gas-phase dissociative electron attachment e⁻ + ZnMe(OH) → ZnMe⁻ + OH by CCSD(T)//ωB97X-D3(BJ) (remark: not checked against measurements) => thermochemical threshold Eth(0 K) 3.65 eV
Hf on In's site with added H near the interface of amorphous HfO2 on amorphous In2O3, 3.0 Å into the amorphous In2O3 from interface 1 by hybrid DFT (HSE06) (remark: one site in one model; not checked against measurements) => EB, positive when bound, relative to interstitial H 4.9 Å deep in amorphous In2O3, EF = E_CBM of amorphous In2O3 -0.20 eV
(Sc, F)-codoped ZrO2 in the antipolar Pbca structure (3.12% cation and 1.56% anion substitution, respectively), stress-free, one quasi-random Zr31ScO63F cell by r2SCAN+rVV10 => effective coordination number of F 2.9, mean bond length at F sites 2.221 Å
zero-bias junction of w-Al0.75Y0.25N(0001) with N-terminated NbN(111) on both sides, 8 cation planes thick, ordered alloy with zigzag chains of the rarer cation, rock-salt NbN strained to fit the film, abrupt single-domain model, planes counted from the interface that the polarization points away from by r2SCAN+rVV10 (remark: not checked against measurements; the electrode is strained by up to 7.4%; an electrode reconstructed) => out-of-plane component of the cation–anion relative polar displacement for cation layer 1 0.43 Å, out-of-plane component of the cation–anion relative polar displacement for cation layer 2 0.57 Å, out-of-plane component of the cation–anion relative polar displacement for cation layer 3 0.56 Å, out-of-plane component of the cation–anion relative polar displacement for cation layer 4 0.56 Å, out-of-plane component of the cation–anion relative polar displacement for cation layer 5 0.56 Å, out-of-plane component of the cation–anion relative polar displacement for cation layer 6 0.56 Å
H2O adsorbed on the Ru(0001) surface with 1.9 preadsorbed EtCp ligands per nm², 1.59 nm² cell by rev-vdW-DF2 => sum of net atomic Bader charges over the adsorbate -0.02 e, adsorption-induced work function change -0.06 eV, largest harmonic frequency of the adsorbed species 3496 cm⁻¹
amorphous Si3N4, one Kr atom, at one cell's bottleneck, in a ring of 6 Si and 6 N atoms, centred 1.71 Å from the nearest atom of the undisturbed glass, closest contact Kr to N 2.45 Å by transition-state theory on r2SCAN+rVV10 (remark: not checked against measurements; a learned potential made the glass; bonds of the glass change; uncertain by an order of magnitude or more; a real film may be far more permeable) => common logarithm of that cell's permeation coefficient in mol/(m s Pa) for a dilute gas at 25 °C -161.6, common logarithm of that cell's permeation coefficient in mol/(m s Pa) for a dilute gas at 200 °C -107.3, common logarithm of that cell's permeation coefficient in mol/(m s Pa) for a dilute gas at 400 °C -79.8, common logarithm of that cell's permeation coefficient in mol/(m s Pa) for a dilute gas at 900 °C -52.1
H3O⁺-assisted hydrolytic cleavage of the Si–O linkage of Si(OH)3-OGe(OH)3 (a molecular model of SiGe oxide) in water, 3 further explicit waters, etchant at 1 mol/L, associative path by PBE0-D3(BJ)/SMD//B3LYP-D4 (remark: this method missed its lab check; probably too high, as the hydronium must stay beside the bond) => ΔG of the reactant complex vs. separated reactants (25 °C) 15.5 kJ mol⁻¹, free energy of TS1 (Si–O formation with H transfer) relative to the isolated reactants at 25 °C 79.5 kJ mol⁻¹, ΔG of the first intermediate (adduct) vs. separated reactants at 25 °C 79.8 kJ mol⁻¹, G_rel of intermediate 2 (adduct, 25 °C, reference: reactants at infinite separation) 85.5 kJ mol⁻¹, ΔG of the product complex vs. separated reactants (25 °C) 31.7 kJ mol⁻¹
SiH3SiH2SiH2* fragmentation step giving SiH2SiH2* + SiH3* on a CoSi(100) slab with an Co/Si mixed termination by harmonic transition-state theory on rev-vdW-DF2 (remark: this method missed its lab check on barriers; an adsorbate has partly split) => log10 k_fwd (s⁻¹) at 200 °C 8.5, log10 k_fwd (s⁻¹) at 300 °C 9.3, log10 k_fwd (s⁻¹) at 400 °C 9.8
polar o-ZrO2 with 3.12% of the cations replaced by Ba and 1.56% of the O sites left vacant as compensation, (111) film at +1% biaxial strain, one quasi-random Zr31BaO63 cell, single domain, axis 1 the long one and 3 along the polarization as counted from fluorite by DFT (r2SCAN) (remark: not checked against measurements) => elastic stiffness C11 297 GPa, elastic stiffness C22 343 GPa, elastic stiffness C33 351 GPa, elastic stiffness C23 111 GPa, elastic stiffness C13 83 GPa, elastic stiffness C12 106 GPa
monoclinic HfO2 in P21/c, Si on Hf's site next to interstitial O, charge -1, spin 1/2, about C1 symmetry, nucleus: O with 3 Hf at 2.09 to 2.15 Å, 4.45 Å from the atom with the most spin by DD-PBE0 on HSE06 geometries (remark: this charge is never the stable one) => ¹⁷O isotropic hyperfine coupling constant -7.24 MHz, axial component of the ¹⁷O hyperfine tensor, (A∥ − A_iso)/2 -2.65 MHz, ¹⁷O quadrupolar coupling constant CQ 1.04 MHz, net spin within the atom's Voronoi cell 0.015 electrons
perovskite (SrTiO3)_8 containing 2 substitutional Hf at Ti positions, one quasi-random cell, stress-free, space group Cc, pseudocubic axes a ≤ b ≤ c by DFT (PBEsol) (remark: not checked against measurements; functionals give different space groups; omits the quantum motion that keeps real SrTiO3 non-polar; includes local shifts around the defects) => mean polar off-centring of titanium along the a axis 0.033 Å, average polar displacement of Ti along b 0.033 Å, mean polar displacement Δ_Ti along c 0.124 Å
electron-impact fragmentation of SnCl2(AsH3) gas into the cation SnCl(AsH3)⁺ and the atomic anion Cl⁻ by PBE0-D3(BJ)//ωB97X-D3(BJ) (remark: not checked against measurements) => thermochemical threshold Eth(0 K) 6.85 eV
Ga,Sc-codoped polar orthorhombic (Pca2_1) ZrO2 with Ga on 6.25% and Sc on 6.25% of the cation sites and compensating vacancies on 3.12% of the O sites, stress-free, one quasi-random Zr28Ga2Sc2O62 cell, uniform polarization reversal with the polar and spacer layers swapping roles by DFT (PBEsol) (remark: not checked against measurements; the polar phase is strongly distorted) => barrier height for polarization switching 43.8 meV per formula unit, energy of the switched state referenced to the as-built state, dopants staying on the same sites 41.6 meV per formula unit, spontaneous polarisation along c, taken as half the switched charge 40.7 μC/cm2
gas-phase dissociation FeCp(OH) → FeCp + OH by ωB97M-V//ωB97X-D3(BJ) (remark: not checked against measurements; a ground state's spin is unsure) => BDE at 0 K 4.62 eV
amorphous InGaZnO4 of low density (4.75 g/cm³), In atom (neighbours O at 2.08, 2.13 and 2.15 Å; H at 2.19 Å; nearest metal Zn at 3.00 Å; 1.81 Å from the defect) with the most spin in its sphere at an O vacancy holding one H (charge 0; as H on metal; the missing O was bonded to 1 In, 1 Ga and 1 Zn; nearest metals In at 1.8 Å, Zn at 2.0 Å, Ga at 2.3 Å, In at 3.7 Å and Zn at 4.1 Å) by HSE06 on r2SCAN geometries (remark: a learned potential made the glass; this form is never the stable one in HSE06) => s-orbital spin population in the atom's PAW sphere 0.163 electrons, atomic p spin population (PAW sphere) 0.068 electrons, d contribution to the atomic spin moment inside the PAW sphere 0.004 electrons
sinoite (disilicon dinitride oxide), Gd at the Si position (GdSi), in the growth that favours it most, with chemical potentials relative to the elements of -3.93 eV for Gd and -1.6 eV for Si by r2SCAN with HSE06 band edges (remark: not converged with the cell's size; the guest's 4f shell is frozen; not checked against measurements) => charge-state +2 formation energy (EF at the VB maximum) 5.31 eV, charge-state +1 formation energy (EF at the VB maximum) 5.83 eV, charge-state -1 formation energy (EF at the VB maximum) 7.37 eV, ΔHf (EF = E_VBM + Eg/2) 4.07 eV